cubic AsGa, H incorporated on the As sublattice (HAs), charge +2, H relaxed off the site
functional: DFT (PBEsol)
remark: rough, as an atom is too loosely held to be harmonic
H–Ga stretching force constant for the nearest Ga among the neighbors of H and of its initial site: 8.5 eV/Å²
longitudinal spring constant between hydrogen and its 2nd through 4th nearest gallium atoms among the neighbors of its relaxed and initial positions: -0.5 eV/Å²